Simulation summary

Calculations on Na4BaP2 (space group R-3m) with evGW0 from r2SCAN yield a minimum direct band gap (evGW0) of 2.10 eV. Calculations on CaPdTe (calcium palladium telluride) (space group #216) with r2SCAN+rVV10 yield an εs of 14.